Calculated properties

formula  symmetry  theory  result
MgMnIn4Se7S  Cm  DFT-PBEsol  average nearest-neighbor distance around S (CN = 4) 2.614 Å; average nearest-neighbor distance around Se (CN = 4) 2.680 Å
Mg₆SeSTe₄  Cm, no. 8  DFT-HSE06  average nearest-neighbor distance around S (CN = 4) 2.493 Å; average nearest-neighbor distance around Se (CN = 4) 2.598 Å
Ag6Ga4Al2Se9S3  P1  DFT-r2SCAN  average nearest-neighbor distance around S (CN = 4) 2.410 Å
Y₂Cu₂O₂SeS  Imma, no. 74  DFT-HSE06  average nearest-neighbor distance around S (CN = 4) 2.419 Å